Calculated properties

r2SCAN + SOC predicts that conduction electrons in Cs3 F6 Tb1 (Fm-3m, #225) has a thermopower at 900 K for a doping level of 1e+18 cm⁻³ of -543 μV/K, a thermopower at 900 K for a doping level of 1e+19 cm⁻³ of -346 μV/K and a thermopower at 900 K for a doping level of 1e+20 cm⁻³ of -163 μV/K.

r2SCAN + SOC gives valence-band holes in Cu1 S7 Sn1 Y3 (P6_3, #173) a thermopower at 900 K for a doping level of 1e+18 cm⁻³ of 714 μV/K, a thermopower at 900 K for a doping level of 1e+19 cm⁻³ of 515 μV/K, a thermopower at 900 K for a doping level of 1e+20 cm⁻³ of 318 μV/K and a thermopower at 900 K for a doping level of 1e+21 cm⁻³ of 128 μV/K.

HSE06 + SOC predicts that valence-band holes in Bi4 Sc2 Sr3 (C2/m, #12) has a thermopower at 900 K for a doping level of 1e+18 cm⁻³ of 170 μV/K, a thermopower at 900 K for a doping level of 1e+19 cm⁻³ of 217 μV/K, a thermopower at 900 K for a doping level of 1e+20 cm⁻³ of 242 μV/K and a thermopower at 900 K for a doping level of 1e+21 cm⁻³ of 93 μV/K.

HSE06 + SOC gives valence-band holes in Al1 F3 (Im-3, #204) (remark: The holes are so heavy that they may hop rather than move in bands, which the calculation assumes) a thermopower at 900 K for a doping level of 1e+18 cm⁻³ of 903 μV/K, a thermopower at 900 K for a doping level of 1e+19 cm⁻³ of 705 μV/K, a thermopower at 900 K for a doping level of 1e+20 cm⁻³ of 507 μV/K and a thermopower at 900 K for a doping level of 1e+21 cm⁻³ of 308 μV/K.